DFT results

Within GGA-PBEsol, delafossite copper indium oxide (space group R3̄m, #166) (applied [11̄00]–[112̄0] shear of +3%) is found to have a calculated E_g^dir of 0.688 eV.